DFT results

transition-state theory on r2SCAN+rVV10 (no better than guessing on published processes) gives the initial uptake of MoCl5 after the inhibitor 3-hexyne (100 Pa; a full layer wherever it stays) on bare Mo(110) versus AlN(0001), with NH2 on three in four of the top Al atoms and NH3 on the rest (precursor at 10 Pa) (remark: this method missed its lab check on sticking probabilities; first steps on ideal surfaces, not a film's selectivity; the limits are for a further step that takes 1 s or no time; this approach missed its lab check on selectivity; uptake on AlN may be too low; uptake on Mo(110) is rough) a lower estimate of log10 of the relative uptake rate, Mo(110) vs. AlN, at T = 400 °C of 1.2, a lower estimate of log10 of the relative uptake rate, Mo(110) vs. AlN, at T = 550 °C of -1.4, an upper limit of log10(R_Mo(110)/R_AlN) for uptake at 400 °C of 3.6 and an upper limit of log10(R_Mo(110)/R_AlN) for uptake at 550 °C of 3.8.
rev-vdW-DF2 gives NH adsorbed on Rh(111) precovered with 13.9 F per nm² (1.01 nm² cell) an adsorbate net charge from Bader charge analysis of -0.30 e, an adsorption-induced work function change of -0.57 eV and a harmonic ν_max of the adsorbate of 3271 cm⁻¹.
PBEsol on HSE06 geometries predicts that a vacancy of N next to interstitial H in wurtzite GaN in P63mc (charge +1, spin 1/2, about Cs symmetry, nucleus: N with 4 Ga at 1.92 to 1.95 Å, 1.92 Å from the atom with the most spin, mean of 4 alike) (remark: this charge is never the stable one) has an a_iso(¹⁴N) of 19.0 MHz, a ¹⁴N dipolar HFCC A_dip (A∥ = A_iso + 2A_dip) of 2.47 MHz, an e²Qq/h (¹⁴N) of 0.35 MHz and a spin density integrated over the atom's Voronoi cell of 0.055 electrons.
r2SCAN+rVV10 gives the reaction Ru(dmpd)2 → C14H21Ru* + H* (by C-H scission; Ru(dmpd)2 = bis(2,4-dimethylpentadienyl)ruthenium) at a full inhibitor layer of acetylacetone (enol) (bound by Hacac → C5H7O2* + ½ H2; 2.5 per nm²) on bare Ru(0001) slab (supercell area of 1.57 nm²) (remark: an unconfirmed saddle; the inhibitors move aside, over an unknown barrier) a C–H distance of the forming or breaking bond in the activated complex of 1.60 angstrom, a H–Ru distance of the forming or breaking bond in the activated complex of 2.10 angstrom and a C–Ru distance of the forming or breaking bond in the activated complex of 2.35 angstrom.